compound; system; theory; remark; core-level Zn 2p binding-energy shift (relative to its element's mean in the defect-free film) [eV]
amorphous phase of In-Ga-Zn-O with 1:3:6 cation stoichiometry; "Zn atom (neighbours O at 1.85, 1.90 and 1.92 Å; nearest metal Zn at 3.07 Å; 2.31 Å from the defect) at an O vacancy (charge +2; the missing O was bonded to 1 Ga and 3 Zn; nearest metals Zn at 2.3 Å, Zn at 2.5 Å, Zn at 2.6 Å, Ga at 2.8 Å and Zn at 3.2 Å)"; LAK ΔSCF on r2SCAN geometries; "not checked against measurements; a learned potential made the glass; includes a lasting rearrangement of the glass; without the cell's charged background, about 0.2 eV higher per unit of positive charge"; 0.84
amorphous oxide of Ga and Zn in the atomic ratio 1:1; "Zn atom (neighbours O at 1.91, 1.92, 1.99 and 2.13 Å; nearest metal Zn at 2.77 Å; 3.87 Å from the defect) at an O vacancy (charge +2; the missing O was bonded to 3 Ga; nearest metals Ga at 1.8 Å, Ga at 2.2 Å, Ga at 2.5 Å, Zn at 2.9 Å and Zn at 3.8 Å)"; r2SCAN ΔSCF; "not checked against measurements; a learned potential made the glass; includes a lasting rearrangement of the glass; without the cell's charged background, about 0.2 eV higher per unit of positive charge"; 0.31
amorphous oxide of Ga and Zn in the atomic ratio 1:5; "Zn atom (with a share of the trapped electrons; neighbours O at 1.97, 2.02 and 2.02 Å; nearest metal Zn at 2.32 Å; 2.17 Å from the defect) at an O vacancy holding one H (charge -1; as H on metal; the missing O was bonded to 5 Zn; nearest metals Zn at 2.0 Å, Zn at 2.0 Å, Zn at 2.2 Å, Zn at 2.4 Å and Zn at 2.5 Å)"; LAK ΔSCF on r2SCAN geometries; "not checked against measurements; a learned potential made the glass; it may ionize in a larger cell; metals trap two of the electrons, and in HSE06 such forms are almost never as stable as charge +1; without the cell's charged background, about 0.2 eV higher per unit of positive charge"; -0.72